[r²SCAN] amorphous In-Ga oxide (In:Ga = 2:1), O atom (bonded to 2 In and 1 Ga; 3.19 Å from the defect) at interstitial H (charge -1; as a hydroxyl; nearest metals Ga at 2.4 Å, In at 2.5 Å, In at 2.6 Å, In at 2.6 Å and In at 2.9 Å) (remark: not checked against measurements; a learned potential made the glass; it may ionize in a larger cell; metals trap two of the electrons, and in HSE06 such forms are almost never as stable as charge +1; without the cell's charged background, about 0.2 eV higher per unit of positive charge; with the core hole its sign may differ): initial-state ΔBE(O 1s) vs. the O mean in the defect-free film = 0.34 eV, O 1s binding energy shift in the initial-state approximation, relative to the same atom without the defect = -0.01 eV
[r²SCAN] amorphous InGaZnO4 (cooled at 3 K/ps), O atom (bonded to 1 In, 2 Ga and 1 Zn; 2.79 Å from the defect) at an O vacancy with one H 4.4 Å away (charge +1; as H on metal; the missing O was bonded to 2 Ga and 1 Zn; the metals nearest to the vacant site are Ga at 1.8 Å, Ga at 2.0 Å, Zn at 2.7 Å, Zn at 2.9 Å and Zn at 3.2 Å) (remark: not checked against measurements; a learned potential made the glass; without the cell's charged background, about 0.2 eV higher per unit of positive charge; with the core hole its sign may differ): initial-state ΔBE(O 1s) vs. the O mean in the defect-free film = 0.44 eV, O 1s binding energy shift in the initial-state approximation, relative to the same atom without the defect = 0.46 eV
[r²SCAN] In-Ga-O in the amorphous phase (In:Ga at. ratio 1:1), O atom (bonded to 2 In and 1 Ga; to 2 In and 2 Ga without the defect; 2.76 Å from the defect) at an O vacancy (charge 0; the missing O was bonded to 3 In and 1 Ga; nearest metals In at 1.6 Å, In at 2.0 Å, Ga at 2.4 Å, In at 2.4 Å and In at 3.7 Å) (remark: not checked against measurements; a learned potential made the glass; with the core hole its sign may differ): initial-state ΔBE(O 1s) vs. the O mean in the defect-free film = 0.22 eV, O 1s binding energy shift in the initial-state approximation, relative to the same atom without the defect = 0.08 eV
[r²SCAN] Ga-Zn-O in the amorphous phase (Ga:Zn at. ratio 1:5), O atom (bonded to 4 Zn; 2.69 Å from the defect) at interstitial H (charge -1; as a hydroxyl; nearest metals Zn at 2.4 Å, Zn at 2.6 Å, Zn at 2.7 Å, Zn at 2.7 Å and Zn at 2.7 Å) (remark: not checked against measurements; a learned potential made the glass; metals trap two of the electrons, and in HSE06 such forms are almost never as stable as charge +1; includes a lasting rearrangement of the glass; without the cell's charged background, about 0.2 eV higher per unit of positive charge; with the core hole its sign may differ): initial-state ΔBE(O 1s) vs. the O mean in the defect-free film = -0.14 eV, O 1s binding energy shift in the initial-state approximation, relative to the same atom without the defect = -0.06 eV
[r²SCAN] In-Ga-O in the amorphous phase (In:Ga at. ratio 1:2), O atom (of a hydroxyl; neighbours Ga at 1.88 Å (which has 5 O), Ga at 1.88 Å (5 O); H at 0.977 Å; 0.98 Å from the defect) at interstitial H (charge -1; as a hydroxyl; nearest metals Ga at 2.4 Å, Ga at 2.4 Å, Ga at 2.5 Å, In at 2.6 Å and Ga at 3.1 Å) (remark: not checked against measurements; a learned potential made the glass; metals trap two of the electrons, and in HSE06 such forms are almost never as stable as charge +1; includes a lasting rearrangement of the glass; without the cell's charged background, about 0.2 eV higher per unit of positive charge; with the core hole its sign may differ): initial-state ΔBE(O 1s) vs. the O mean in the defect-free film = 0.09 eV, O 1s binding energy shift in the initial-state approximation, relative to the same atom without the defect = -0.52 eV
[r²SCAN] amorphous Ga-Zn oxide (Ga:Zn = 5:1), O atom (bonded to 3 Ga; 3.11 Å from the defect) at an O vacancy with two H 2.7 and 4.2 Å away (charge +2; as one H on metal and a hydroxyl; the missing O was bonded to 3 Ga; the metals nearest to the vacant site are Ga at 2.0 Å, Ga at 2.1 Å, Ga at 2.4 Å, Ga at 2.8 Å and Ga at 3.4 Å) (remark: not checked against measurements; a learned potential made the glass; without the cell's charged background, about 0.2 eV higher per unit of positive charge; with the core hole its sign may differ): initial-state ΔBE(O 1s) vs. the O mean in the defect-free film = 0.33 eV, O 1s binding energy shift in the initial-state approximation, relative to the same atom without the defect = 0.08 eV
[r²SCAN] amorphous In-Ga oxide (In:Ga = 1:5), O atom (bonded to 1 In and 2 Ga; 2.77 Å from the defect) at an O vacancy (charge +2; the missing O was bonded to 3 Ga; nearest metals Ga at 1.6 Å, Ga at 2.0 Å, Ga at 2.1 Å, In at 2.9 Å and Ga at 3.6 Å) (remark: not checked against measurements; a learned potential made the glass; without the cell's charged background, about 0.2 eV higher per unit of positive charge; with the core hole its sign may differ): initial-state ΔBE(O 1s) vs. the O mean in the defect-free film = 0.15 eV, O 1s binding energy shift in the initial-state approximation, relative to the same atom without the defect = -0.01 eV
[r²SCAN] Ga-Zn-O in the amorphous phase (Ga:Zn at. ratio 1:1), O atom (bonded to 2 Ga and 1 Zn; 3.95 Å from the defect) at interstitial H (charge -1; as a hydroxyl; nearest metals Zn at 2.4 Å, Ga at 2.5 Å, Ga at 2.6 Å, Zn at 2.7 Å and Ga at 3.0 Å) (remark: not checked against measurements; a learned potential made the glass; metals trap two of the electrons; includes a lasting rearrangement of the glass; without the cell's charged background, about 0.2 eV higher per unit of positive charge; with the core hole its sign may differ): initial-state ΔBE(O 1s) vs. the O mean in the defect-free film = -0.55 eV, O 1s binding energy shift in the initial-state approximation, relative to the same atom without the defect = -0.08 eV
[r²SCAN] In-Ga-Zn oxide (amorphous, 1:2:1 metal atomic ratio), O atom (bonded to 2 Ga and 1 Zn; 3.36 Å from the defect) at interstitial H (charge +1; as a hydroxyl; nearest metals Ga at 2.3 Å, Ga at 2.6 Å, In at 2.7 Å, Ga at 2.8 Å and In at 3.0 Å) (remark: not checked against measurements; a learned potential made the glass; without the cell's charged background, about 0.2 eV higher per unit of positive charge; with the core hole its sign may differ): initial-state ΔBE(O 1s) vs. the O mean in the defect-free film = -0.03 eV, O 1s binding energy shift in the initial-state approximation, relative to the same atom without the defect = 0.10 eV
[r²SCAN] In-Zn-O in the amorphous phase (In:Zn at. ratio 1:5), O atom (bonded to 4 Zn; 3.76 Å from the defect) at an O vacancy holding two H (charge +2; as one H on metal and a hydroxyl; the missing O was bonded to 4 Zn; nearest metals Zn at 1.9 Å, Zn at 2.0 Å, Zn at 2.2 Å, Zn at 2.4 Å and Zn at 2.7 Å) (remark: not checked against measurements; a learned potential made the glass; without the cell's charged background, about 0.2 eV higher per unit of positive charge; with the core hole its sign may differ): initial-state ΔBE(O 1s) vs. the O mean in the defect-free film = 0.20 eV, O 1s binding energy shift in the initial-state approximation, relative to the same atom without the defect = 0.24 eV
[r²SCAN] In-Ga-Zn oxide (amorphous, 3:1:1 metal atomic ratio), O atom (bonded to 3 In and 1 Zn; 2.63 Å from the defect) at an O vacancy holding two H (charge +2; as one H on metal and a hydroxyl; the missing O was bonded to 4 In; nearest metals In at 2.1 Å, In at 2.5 Å, In at 2.6 Å, In at 3.1 Å and In at 3.7 Å) (remark: not checked against measurements; a learned potential made the glass; without the cell's charged background, about 0.2 eV higher per unit of positive charge; with the core hole its sign may differ): initial-state ΔBE(O 1s) vs. the O mean in the defect-free film = 0.01 eV, O 1s binding energy shift in the initial-state approximation, relative to the same atom without the defect = 0.09 eV
[r²SCAN] In-Ga-Zn oxide (amorphous, 4:1:1 metal atomic ratio), O atom (bonded to 2 In and 1 Ga; 2.86 Å from the defect) at interstitial H (charge -1; as H on metal; nearest metals Zn at 1.6 Å, In at 1.9 Å, Ga at 2.8 Å, In at 2.9 Å and Ga at 3.0 Å) (remark: not checked against measurements; a learned potential made the glass; usually not the lowest form at this charge; includes a lasting rearrangement of the glass; without the cell's charged background, about 0.2 eV higher per unit of positive charge; with the core hole its sign may differ): initial-state ΔBE(O 1s) vs. the O mean in the defect-free film = -0.73 eV, O 1s binding energy shift in the initial-state approximation, relative to the same atom without the defect = -0.17 eV
[r²SCAN] Ga-Zn-O in the amorphous phase (Ga:Zn at. ratio 2:1), O atom (bonded to 2 Ga and 1 Zn; 2.67 Å from the defect) at an O vacancy holding two H (charge +2; as one H on metal and a hydroxyl; the missing O was bonded to 2 Ga and 1 Zn; nearest metals Ga at 1.8 Å, Ga at 1.9 Å, Zn at 3.2 Å, Ga at 3.4 Å and Ga at 3.5 Å) (remark: not checked against measurements; a learned potential made the glass; without the cell's charged background, about 0.2 eV higher per unit of positive charge; with the core hole its sign may differ): initial-state ΔBE(O 1s) vs. the O mean in the defect-free film = 0.23 eV, O 1s binding energy shift in the initial-state approximation, relative to the same atom without the defect = 0.40 eV
[r²SCAN] In-Zn-O in the amorphous phase (In:Zn at. ratio 5:1), O atom (bonded to 2 In and 2 Zn; 3.76 Å from the defect) at an O vacancy holding two H (charge +2; as one H on metal and a hydroxyl; the missing O was bonded to 3 In; nearest metals In at 2.0 Å, In at 2.1 Å, In at 2.3 Å, Zn at 3.4 Å and In at 3.6 Å) (remark: not checked against measurements; a learned potential made the glass; without the cell's charged background, about 0.2 eV higher per unit of positive charge; with the core hole its sign may differ): initial-state ΔBE(O 1s) vs. the O mean in the defect-free film = 0.06 eV, O 1s binding energy shift in the initial-state approximation, relative to the same atom without the defect = 0.22 eV
[r²SCAN] In-Ga-Zn oxide (amorphous, 1:4:1 metal atomic ratio), O atom (bonded to 3 Ga and 1 Zn; 2.82 Å from the defect) at an O vacancy holding two H (charge 0; as two H on metals; the missing O was bonded to 1 In, 1 Ga and 1 Zn; nearest metals Zn at 2.1 Å, Ga at 2.2 Å, In at 2.6 Å, Ga at 2.8 Å and Zn at 3.1 Å) (remark: not checked against measurements; a learned potential made the glass; with the core hole its sign may differ): initial-state ΔBE(O 1s) vs. the O mean in the defect-free film = -0.07 eV, O 1s binding energy shift in the initial-state approximation, relative to the same atom without the defect = 0.09 eV
[r²SCAN] In-Zn-O in the amorphous phase (In:Zn at. ratio 1:1), O atom (bonded to 3 In and 1 Zn; 2.47 Å from the defect) at an O vacancy holding one H (charge -1; as H on metal; the missing O was bonded to 1 In and 2 Zn; nearest metals Zn at 1.7 Å, In at 1.9 Å, Zn at 2.0 Å, Zn at 3.1 Å and Zn at 3.4 Å) (remark: not checked against measurements; a learned potential made the glass; it may ionize in a larger cell; metals trap two of the electrons, and in HSE06 such forms are almost never as stable as charge +1; without the cell's charged background, about 0.2 eV higher per unit of positive charge; with the core hole its sign may differ): initial-state ΔBE(O 1s) vs. the O mean in the defect-free film = -0.25 eV, O 1s binding energy shift in the initial-state approximation, relative to the same atom without the defect = 0.11 eV
[r²SCAN] In-Ga-Zn oxide (amorphous, 1:3:2 metal atomic ratio), O atom (bonded to 1 In, 1 Ga and 1 Zn; 3.72 Å from the defect) at interstitial H (charge -1; as H on metal; nearest metals Ga at 1.8 Å, In at 2.1 Å, Ga at 2.5 Å, Zn at 2.6 Å and Ga at 2.6 Å) (remark: not checked against measurements; a learned potential made the glass; usually not the lowest form at this charge; without the cell's charged background, about 0.2 eV higher per unit of positive charge; with the core hole its sign may differ): initial-state ΔBE(O 1s) vs. the O mean in the defect-free film = -0.51 eV, O 1s binding energy shift in the initial-state approximation, relative to the same atom without the defect = -0.20 eV
[r²SCAN] In-Zn-O in the amorphous phase (In:Zn at. ratio 1:2), O atom (bonded to 1 In and 3 Zn; 2.96 Å from the defect) at interstitial H (charge -1; as a hydroxyl; nearest metals Zn at 2.2 Å, Zn at 2.4 Å, Zn at 2.5 Å, Zn at 2.5 Å and Zn at 2.6 Å) (remark: not checked against measurements; a learned potential made the glass; it may ionize in a larger cell; metals trap two of the electrons, and in HSE06 such forms are almost never as stable as charge +1; includes a lasting rearrangement of the glass; without the cell's charged background, about 0.2 eV higher per unit of positive charge; with the core hole its sign may differ): initial-state ΔBE(O 1s) vs. the O mean in the defect-free film = -0.31 eV, O 1s binding energy shift in the initial-state approximation, relative to the same atom without the defect = 0.15 eV
[r²SCAN] In-Ga-Zn oxide (amorphous, 2:3:1 metal atomic ratio), O atom (bonded to 1 In and 2 Ga; 2.63 Å from the defect) at interstitial H (charge -1; as a hydroxyl; nearest metals Ga at 2.3 Å, Ga at 2.3 Å, Ga at 2.7 Å, In at 2.8 Å and In at 2.9 Å) (remark: not checked against measurements; a learned potential made the glass; metals trap two of the electrons, and in HSE06 such forms are almost never as stable as charge +1; without the cell's charged background, about 0.2 eV higher per unit of positive charge; with the core hole its sign may differ): initial-state ΔBE(O 1s) vs. the O mean in the defect-free film = 0.58 eV, O 1s binding energy shift in the initial-state approximation, relative to the same atom without the defect = 0.07 eV
[r²SCAN] amorphous In-Ga-Zn oxide (In:Ga:Zn = 2:1:3), O atom (bonded to 1 In and 2 Zn; 3.87 Å from the defect) at an O vacancy holding one H (charge +1; as H on metal; the missing O was bonded to 3 In; nearest metals In at 2.1 Å, In at 2.2 Å, In at 2.6 Å, Ga at 2.7 Å and Ga at 3.2 Å) (remark: not checked against measurements; a learned potential made the glass; without the cell's charged background, about 0.2 eV higher per unit of positive charge; with the core hole its sign may differ): initial-state ΔBE(O 1s) vs. the O mean in the defect-free film = -0.02 eV, O 1s binding energy shift in the initial-state approximation, relative to the same atom without the defect = 0.06 eV
[r²SCAN] In-Ga-Zn oxide (amorphous, 3:2:1 metal atomic ratio), O atom (bonded to 2 In and 1 Ga; 2.90 Å from the defect) at an O vacancy holding two H (charge 0; as two H on metals; the missing O was bonded to 1 In and 2 Ga; nearest metals Ga at 2.1 Å, In at 2.1 Å, Ga at 2.4 Å, Ga at 3.2 Å and In at 3.7 Å) (remark: not checked against measurements; a learned potential made the glass; with the core hole its sign may differ): initial-state ΔBE(O 1s) vs. the O mean in the defect-free film = -0.25 eV, O 1s binding energy shift in the initial-state approximation, relative to the same atom without the defect = 0.02 eV
[r²SCAN] amorphous Ga-Zn oxide (Ga:Zn = 1:2), O atom (bonded to 2 Ga and 1 Zn; 2.76 Å from the defect) at interstitial H (charge -1; as a hydroxyl; nearest metals Zn at 2.4 Å, Ga at 2.6 Å, Zn at 2.6 Å, Ga at 2.6 Å and Zn at 3.0 Å) (remark: not checked against measurements; a learned potential made the glass; metals trap two of the electrons, and in HSE06 such forms are almost never as stable as charge +1; without the cell's charged background, about 0.2 eV higher per unit of positive charge; with the core hole its sign may differ): initial-state ΔBE(O 1s) vs. the O mean in the defect-free film = 0.33 eV, O 1s binding energy shift in the initial-state approximation, relative to the same atom without the defect = -0.38 eV
[r²SCAN] In₂O₃ (amorphous), O atom (bonded to 4 In; 3.69 Å from the defect) at interstitial H (charge +1; as a hydroxyl; nearest metals In at 2.6 Å, In at 2.6 Å, In at 2.6 Å, In at 2.7 Å and In at 2.8 Å) (remark: not checked against measurements; a learned potential made the glass; without the cell's charged background, about 0.2 eV higher per unit of positive charge; with the core hole its sign may differ): initial-state ΔBE(O 1s) vs. the O mean in the defect-free film = 0.64 eV, O 1s binding energy shift in the initial-state approximation, relative to the same atom without the defect = 0.10 eV
[r²SCAN] In-Ga-Zn oxide (amorphous, 1:3:6 metal atomic ratio), O atom (bonded to 1 In, 1 Ga and 2 Zn; 3.52 Å from the defect) at interstitial H (charge -1; as a hydroxyl; nearest metals Ga at 2.3 Å, Zn at 2.3 Å, Zn at 2.6 Å, Zn at 2.7 Å and Zn at 2.8 Å) (remark: not checked against measurements; a learned potential made the glass; metals trap two of the electrons, and in HSE06 such forms are almost never as stable as charge +1; without the cell's charged background, about 0.2 eV higher per unit of positive charge; with the core hole its sign may differ): initial-state ΔBE(O 1s) vs. the O mean in the defect-free film = 0.91 eV, O 1s binding energy shift in the initial-state approximation, relative to the same atom without the defect = 0.23 eV
[r²SCAN] amorphous Ga2O3, O atom (bonded to 3 Ga; 2.69 Å from the defect) (the higher in shift of 2 such) at an O vacancy holding one H (charge +1; as H on metal; the missing O was bonded to 3 Ga; nearest metals Ga at 2.0 Å, Ga at 2.0 Å, Ga at 2.2 Å, Ga at 3.1 Å and Ga at 3.3 Å) (remark: not checked against measurements; a learned potential made the glass; without the cell's charged background, about 0.2 eV higher per unit of positive charge; with the core hole its sign may differ): initial-state ΔBE(O 1s) vs. the O mean in the defect-free film = 0.77 eV, O 1s binding energy shift in the initial-state approximation, relative to the same atom without the defect = 0.52 eV
[r²SCAN] amorphous In-Ga-Zn oxide (In:Ga:Zn = 2:1:1), O atom (bonded to 3 In; 2.97 Å from the defect) at an O vacancy (charge +2; the missing O was bonded to 2 In, 1 Ga and 1 Zn; nearest metals In at 2.1 Å, Ga at 2.4 Å, In at 2.7 Å, Zn at 2.7 Å and In at 3.5 Å) (remark: not checked against measurements; a learned potential made the glass; without the cell's charged background, about 0.2 eV higher per unit of positive charge; with the core hole its sign may differ): initial-state ΔBE(O 1s) vs. the O mean in the defect-free film = -0.47 eV, O 1s binding energy shift in the initial-state approximation, relative to the same atom without the defect = -0.05 eV
[r²SCAN] In-Ga-Zn oxide (amorphous, 3:1:2 metal atomic ratio), O atom (bonded to 2 In, 1 Ga and 1 Zn; 3.56 Å from the defect) at an O vacancy (charge +2; the missing O was bonded to 4 In; nearest metals In at 2.3 Å, In at 2.4 Å, In at 2.5 Å, In at 2.6 Å and Ga at 3.5 Å) (remark: not checked against measurements; a learned potential made the glass; without the cell's charged background, about 0.2 eV higher per unit of positive charge; with the core hole its sign may differ): initial-state ΔBE(O 1s) vs. the O mean in the defect-free film = 0.45 eV, O 1s binding energy shift in the initial-state approximation, relative to the same atom without the defect = 0.17 eV
[r²SCAN] In-Zn-O in the amorphous phase (In:Zn at. ratio 2:1), O atom (bonded to 3 In; 2.77 Å from the defect) at an O vacancy (charge +2; the missing O was bonded to 2 In and 1 Zn; nearest metals In at 2.4 Å, Zn at 2.6 Å, In at 2.8 Å, In at 3.0 Å and In at 3.1 Å) (remark: not checked against measurements; a learned potential made the glass; without the cell's charged background, about 0.2 eV higher per unit of positive charge; with the core hole its sign may differ): initial-state ΔBE(O 1s) vs. the O mean in the defect-free film = 0.09 eV, O 1s binding energy shift in the initial-state approximation, relative to the same atom without the defect = 0.41 eV
[r²SCAN] amorphous In-Ga-Zn oxide (In:Ga:Zn = 5:1:3), O atom (bonded to 1 In and 3 Zn; 3.02 Å from the defect) at an O vacancy (charge +2; the missing O was bonded to 3 In and 1 Zn; nearest metals Zn at 2.1 Å, In at 2.5 Å, In at 2.6 Å, In at 2.8 Å and Zn at 3.1 Å) (remark: not checked against measurements; a learned potential made the glass; includes a lasting rearrangement of the glass; without the cell's charged background, about 0.2 eV higher per unit of positive charge; with the core hole its sign may differ): initial-state ΔBE(O 1s) vs. the O mean in the defect-free film = 0.25 eV, O 1s binding energy shift in the initial-state approximation, relative to the same atom without the defect = 0.02 eV
[r²SCAN] In-Ga-Zn oxide (amorphous, 10:1:1 metal atomic ratio), O atom (bonded to 4 In; 3.34 Å from the defect) at an O vacancy (charge 0; the missing O was bonded to 4 In; nearest metals In at 1.7 Å, In at 2.0 Å, In at 2.5 Å, In at 2.9 Å and Zn at 3.7 Å) (remark: not checked against measurements; a learned potential made the glass; with the core hole its sign may differ): initial-state ΔBE(O 1s) vs. the O mean in the defect-free film = -0.16 eV, O 1s binding energy shift in the initial-state approximation, relative to the same atom without the defect = -0.10 eV
[r²SCAN] In-Ga-Zn oxide (amorphous, 5:1:6 metal atomic ratio), O atom (bonded to 1 In and 3 Zn; 2.93 Å from the defect) at interstitial H (charge -1; as a hydroxyl; nearest metals Zn at 2.6 Å, In at 2.7 Å, Ga at 2.8 Å, In at 2.9 Å and In at 2.9 Å) (remark: not checked against measurements; a learned potential made the glass; it may ionize in a larger cell; metals trap two of the electrons, and in HSE06 such forms are almost never as stable as charge +1; without the cell's charged background, about 0.2 eV higher per unit of positive charge; with the core hole its sign may differ): initial-state ΔBE(O 1s) vs. the O mean in the defect-free film = 0.22 eV, O 1s binding energy shift in the initial-state approximation, relative to the same atom without the defect = -0.01 eV
[r²SCAN] amorphous In-Ga oxide (In:Ga = 3:1), O atom (bonded to 4 In; 3.57 Å from the defect) at interstitial H (charge -1; as H on metal; nearest metals In at 1.8 Å, Ga at 2.1 Å, In at 2.7 Å, In at 2.9 Å and In at 3.3 Å) (remark: not checked against measurements; a learned potential made the glass; usually not the lowest form at this charge; without the cell's charged background, about 0.2 eV higher per unit of positive charge; with the core hole its sign may differ): initial-state ΔBE(O 1s) vs. the O mean in the defect-free film = 0.31 eV, O 1s binding energy shift in the initial-state approximation, relative to the same atom without the defect = 0.04 eV